Compound; Space group; System; Functional; Remark; Result
α-cristobalite SiO2(101) surface with a single-silanol density of 4.9 nm⁻²; -; "reaction O-ZnMe* + O3 → O-Zn(OOOMe)* (oxidant's insertion; following O-H* + ZnMe2 → O-ZnMe* + CH4; the grafted Zn is bonded to one O of the surface), 1.63 nm² slab cell"; r²SCAN+rVV10; "not checked against measurements; a spin crossing wasn't calculated; one determinant describes ozone poorly"; "energy of the transition state above the separated reactants -0.82 eV; ΔE‡_rev 1.95 eV"
monoclinic hafnium oxide; P21/c, monoclinic; W interstitial, μ_tot(q = 0) = 0 μB, μ_tot(q = -1) = 1 μB; HSE06 hybrid DFT; "the spin is unsure; a lower electronic state was found; from an extrapolated curve; such values missed their lab check"; "Franck–Condon energy E_FC in final charge state -1, from the ground-state geometry of initial charge state 0 1.61 eV; HR factor, q = -1, starting at the q = 0 geometry 64"